crystal & symmetry & system & theory & remark & work function φ [eV] & experiment \\
\hline
Fe2As & P4/nmm & (001) surface, ending in FeAs over 2 Fe & DFT-r2SCAN & - & 4.39 & - \\
SrHgPb & P6$_3$mc & (10-12) slab, Hg termination above Pb and 2 Sr & DFT-r2SCAN & - & 3.32 & - \\
skutterudite CoP$_3$ & - & (211) slab, a half-occupied layer of Co termination above P & DFT-r2SCAN & - & 4.62 & - \\
Ba$_2$SmReO$_6$ & Fm-3m & (100) slab, O termination above 2 Ba & DFT-r2SCAN & - & 1.76 & - \\
Ti$_5$Al$_2$C$_3$ & R-3m & (0001) slab, Al termination above Ti and C & DFT-r2SCAN & - & 4.32 & - \\
Y2C3 & I-43d & (211) surface, ending in Y over Y and C & DFT-r2SCAN & - & 3.06 & - \\
C40 VSi2 & P6222 & (0001) surface, ending in VSi2 over VSi2 & DFT-r2SCAN & - & 4.04 & VSi2 (P6222): work function = 3.2 eV (298 K) \\
Ba$_2$F$_5$ & Ibam & (010) slab, F termination above Ba & DFT-r2SCAN & - & 7.89 & - \\
MgAg2Ga & Fm-3m & (111) surface, ending in half a plane of Mg over Ag & DFT-r2SCAN & - & 3.72 & - \\
BaTaSe$_3$ & P6$_3$/mmc & (11-20) slab, Se termination above BaTaSe & r²SCAN+rVV10 & - & 3.97 & - \\
Sr$_2$Ir$_4$AlSi$_3$ & P-4m2 & (001) slab, Si termination above 2 Ir & DFT-r2SCAN & - & 5.07 & - \\
Fe2B7 & Pbam & (110) surface, ending in FeB3 over 4 B & DFT-r2SCAN & - & 5.54 & - \\
Ca$_2$MgRuO$_6$ & P2$_1$/c & (10-1) slab, O termination above O & DFT-r2SCAN & - & 5.52 & - \\
spinel CuCo$_2$S$_4$ & - & (111) slab, Cu termination above 3 S & DFT-r2SCAN & - & 5.94 & - \\
Hf$_2$ZrPtAu$_2$Al$_3$ & Amm2 & (010) slab, Al termination above ZrPtAl & DFT-r2SCAN & - & 4.06 & - \\
Co$_2$ZnGa & I4/mmm & (101) slab, Co termination above Ga & DFT-r2SCAN & - & 4.18 & - \\
Sr$_6$GaN$_5$ & P6$_3$/mcm & (0001) slab, a half-occupied layer of Sr termination above 2 N & DFT-r2SCAN & The ionisation energy lies outside the usual range, so it may be wrong & 2.30 & - \\
hexagonal Laves phase MoBe$_2$ & - & (10-10) slab, Mo$_2$Be termination above Mo$_2$Be & DFT-r2SCAN & - & 4.10 & - \\
SrHfPt & P4/nmm & (103) surface, ending in Sr over HfPt & DFT-r2SCAN & - & 2.82 & - \\
double perovskite Sr$_2$LuIrO$_6$ & - & (001) slab, O termination above 2 Sr & DFT-r2SCAN & - & 2.81 & - \\
θ-CuGa$_2$ & P4/mmm & (001) slab, Ga termination above Cu & DFT-r2SCAN & - & 4.82 & - \\
boron carbide (B$_{13}$C$_2$) & - & (10-14) slab, 3 B termination above 3 B and C & DFT-r2SCAN & - & 4.73 & - \\
CaYRh$_2$Zn & Imm2 & (011) slab, Zn termination above Rh and Y & DFT-r2SCAN & - & 4.11 & - \\
Cu$_2$MgSnTe$_4$ & P-42m & (110) slab, MgSnTe$_2$ termination above Cu$_2$Te$_2$ & r²SCAN+rVV10 & - & 5.05 & - \\
Nb$_6$O & C2/m & (001) slab, a half-occupied layer of O termination above 2 Nb & DFT-r2SCAN & - & 4.34 & - \\
ZrAl3-type MnPd$_3$ & - & (101) slab, Pd termination above Pd, Pd, Pd and Pd & DFT-r2SCAN & - & 4.80 & - \\
Nb3Ir & Pm-3n & (111) surface, ending in Ir over 3 Nb & DFT-r2SCAN & - & 3.88 & - \\
Ba$_2$PtO$_3$ & Immm & (110) slab, Ba$_2$PtO$_2$ termination above O & DFT-r2SCAN & - & 3.24 & - \\
VPd$_2$ & Immm & (001) slab, Pd termination above V & DFT-r2SCAN & - & 4.67 & - \\
La$_5$Pb$_3$ & P6$_3$/mcm & (0001) slab, a half-occupied layer of La termination above La$_3$Pb$_3$ & DFT-r2SCAN & - & 2.66 & - \\
CaPdPb & P-62m & (10-10) slab, a half-occupied layer of CaPdPb termination above Pb & DFT-r2SCAN & - & 3.63 & - \\
YTaN$_2$ & Pnma & (111) slab, N termination above Y, Ta, N, YTa and 4 N & DFT-r2SCAN & - & 3.16 & - \\